InNiSi (No. 107) was studied in rev-vdW-DF2, where its ρ equals 6.866 g/cm^3, its average nearest-neighbor distance ⟨dNN⟩ equals 2.552 Å, its unit-cell edge length a equals 2.948 Å, its c lattice constant equals 11.22 Å and its average distance from the Ni site to its 4 nearest neighbors equals 2.384 Å.
Within HSE06@PBE, KNO3 phase IV (+3% isotropic strain within the (001) plane) is found to have a theoretical band gap of 5.06 eV.
Within SevenNet-0 (machine-learned potential), SrCaNb2O6 (P4/mmm) (remark: without LO-TO splitting) is found to have a highest optical phonon frequency at Γ of 660 cm-1.
An atomically thin sheet of GeS (uniaxial ε = -0.75% along the shortest lattice translation) was studied in DFT (PBE), where its E_vac − E_CBM equals 3.36 eV.
Within DFT (PBE), GeHf2O6 (No. 21) (-1% isotropic strain within the (100) plane) (remark: doubtful) is found to have a directionally averaged hole effective mass (harmonic mean) of 2.764 m_0.
Within revTPSS, HfN8Si5 (No. 166) is found to have a V/N of 9.2 Å3/atom.
In the lab, GeTe (R3m) shows an optical gap of 0.8 eV (crystalline, approximate absorption edge, probably Burstein-shifted above the true gap). Within GW (G0W0 from PBEsol), cubic GeTe (remark: doubtful: the gap is so narrow that the bands may be crossed or inverted) is found to have a theoretical band gap of 0.12 eV.
In the lab, unstrained BN (hexagonal, P63/mmc) shows a band gap of 6.0 eV. Within PBE0, BN (No. 42) ([010] axis strained uniaxially by -3%) is found to have a theoretical band gap of 5.27 eV.
Within PBE+SOC, an atomically thin sheet of AsSSbTe2 (remark: doubtful) is found to have an ionization potential of 5.55 eV.
Within DFT (PBEsol), ordered PbZr0.5Ti0.5O3 (No. 107) ([001] axis strained uniaxially by +1.6%) is found to have a mean strain normal to the load axis of -0.392 %.
ordered Si0.5Ge0.5 (No. 186) (fixed SiSn cell) was studied in MACE-MPA-0 (machine-learned potential), where its elastic tensor component C44 equals 26.87 GPa, its polycrystalline Poisson's ratio ν (Hill average) equals 0.100, its longitudinal sound speed in the polycrystalline material equals 4.564 km s⁻¹, its polycrystalline shear wave velocity equals 3.042 km s⁻¹ and its elastic-constant Debye temperature TD equals 328.6 K.
Within WC, Ag3Co (No. 44) is found to have a near-Fermi-level density of states (DOS, window half-width ≈ 0.2 eV) of 1.041 states/eV per atom, a mean carrier speed at the Fermi energy of 2.571 10⁵ m/s, a spin polarization ratio near the Fermi energy of -71.88 % and a largest on-site spin moment of 1.735 Bohr magnetons.